Computed values

Ba3 Cr1 O5 (space group I4/mcm) was studied in DFT (PBE), where its calculated density equals 5.69 g/cm3, its decomposition energy ΔEd (compound minus competing phases) equals 3 meV per atom and its cohesive energy (E_coh) equals 5.34 eV atom⁻¹. As2 Ba3 Hg2 Mn2 (space group I4/mmm) was studied in DFT (r2SCAN), where its calculated density equals 6.83 g/cm3, its decomposition energy ΔEd (compound minus competing phases) equals 50 meV per atom, its cohesive energy (E_coh) equals 2.94 eV atom⁻¹ and its electronic DOS g(EF) equals 0.51 per eV per atom. PbS (space group Pnma) was studied in r²SCAN+rVV10, where its calculated density equals 7.61 g/cm3, its decomposition energy ΔEd (compound minus competing phases) equals 13 meV per atom and its cohesive energy (E_coh) equals 3.75 eV atom⁻¹. As measured, PbS (Fm-3m) has a cohesive energy of 570 kJ/mol (heats of formation). As measured, PbS (galena, Fm-3m) has a density of 7.597 g/cm³ (298 K). Se (space group C2/m) was studied in r²SCAN+D3, where its calculated density equals 5.11 g/cm3 and its decomposition energy ΔEd (compound minus competing phases) equals 89 meV per atom. In the lab, Se (phase not stated) shows a density of 4.79 g/cm³ (one of several solid forms). Al3 Au1 Th2 (space group P6/mmm) was studied in DFT (r2SCAN), where its calculated density equals 8.75 g/cm3, its decomposition energy ΔEd (compound minus competing phases) equals 1 meV per atom, its cohesive energy (E_coh) equals 4.94 eV atom⁻¹ and its electronic DOS g(EF) equals 0.73 per eV per atom. F2 Mg1 (space group P4_2/nmc) was studied in rev-vdW-DF2, where its calculated density equals 3.18 g/cm3. Experiment gives F2 Mg1 (P42/mnm) a density of 3.18 g/cm³ (Irtran 1). Within DFT (r2SCAN), B4 C2 Mg1 N2 (space group Pmc2_1) is found to have a calculated density of 2.24 g/cm3 and a cohesive energy (E_coh) of 6.37 eV atom⁻¹. Within DFT (r2SCAN), Gd1 Ir3 Ni2 (space group P6/mmm) is found to have a calculated density of 15.01 g/cm3, a decomposition energy ΔEd (compound minus competing phases) of -17 meV per atom, a cohesive energy (E_coh) of 6.21 eV atom⁻¹ and an electronic DOS g(EF) of 0.77 per eV per atom. As1 Ge1 Te4 Zr4 (space group P2/m) was studied in DFT (PBE), where its calculated density equals 6.31 g/cm3, its decomposition energy ΔEd (compound minus competing phases) equals 4 meV per atom, its cohesive energy (E_coh) equals 5.05 eV atom⁻¹ and its electronic DOS g(EF) equals 0.34 per eV per atom. Within DFT (r2SCAN), CsLi2Bi (space group Pmmn) is found to have a calculated density of 4.37 g/cm3, a decomposition energy ΔEd (compound minus competing phases) of -37 meV per atom and a cohesive energy (E_coh) of 2.15 eV atom⁻¹. Within DFT (r2SCAN), ZnV2O6 (space group P-1) is found to have a calculated density of 2.00 g/cm3 and a cohesive energy (E_coh) of 5.40 eV atom⁻¹. In experiments on ZnV2O6 (C2), the density is 4350 kg/m³. As1 Cs3 (space group Fm-3m) was studied in DFT (r2SCAN), where its calculated density equals 4.54 g/cm3, its decomposition energy ΔEd (compound minus competing phases) equals 27 meV per atom and its cohesive energy (E_coh) equals 1.62 eV atom⁻¹. As1 Ga4 Hf4 Lu1 (space group Pmmn) was studied in DFT (r2SCAN), where its calculated density equals 10.68 g/cm3, its decomposition energy ΔEd (compound minus competing phases) equals 26 meV per atom, its cohesive energy (E_coh) equals 5.20 eV atom⁻¹ and its electronic DOS g(EF) equals 0.37 per eV per atom. As3 Cs1 Zn4 (space group P4/mmm) was studied in DFT (r2SCAN), where its calculated density equals 5.52 g/cm3, its decomposition energy ΔEd (compound minus competing phases) equals -49 meV per atom and its cohesive energy (E_coh) equals 2.30 eV atom⁻¹. I1 N1 Th1 (space group P4/nmm) was studied in optB88-vdW, where its calculated density equals 7.81 g/cm3. Sc2 Si2 Zn1 (space group P4/mbm) was studied in DFT (r2SCAN), where its calculated density equals 4.09 g/cm3, its decomposition energy ΔEd (compound minus competing phases) equals -1 meV per atom, its cohesive energy (E_coh) equals 4.48 eV atom⁻¹ and its electronic DOS g(EF) equals 0.24 per eV per atom.